| compound | space group | case | theory | remark | work function [eV] | expt. |
|---|---|---|---|---|---|---|
| hcp Sn | P63/mmc | (10-10)-oriented surface, thickness t = 11.7 Å | DFT-HSE06 | doubtful | 4.2 | Sn (I41/amd): work function 4.38 eV (clean surface in vacuum) |